[DFT (r2SCAN)] (101) tetragonal Y2BiO2 surface [I4/mmm, tetragonal], 7.4-Å-thick slab: surface energy = 1.02 J/m²